Q: What does HSE give for a Ge dangling bond (backed by two Si and one Ge) near the interface of SiO2 on relaxed Si0.5Ge0.5(001) (1.4 Å into the Si0.5Ge0.5 from interface 1, total charge +1, reaction: Ge-H + H in a bond of the channel → bare Ge + H2) (remark: one path at one site in one model; this method missed its lab check)?
A: The energy of the initial state relative to the neutral dangling bond alone, H2 in the gas and a hole at the valence edge of Si0.5Ge0.5 is 0.24 eV, the energy of the transition state relative to the neutral dangling bond alone, H2 in the gas and a hole at the valence edge of Si0.5Ge0.5 is 1.02 eV and the energy of the final state relative to the neutral dangling bond alone, H2 in the gas and a hole at the valence edge of Si0.5Ge0.5 is 0.16 eV.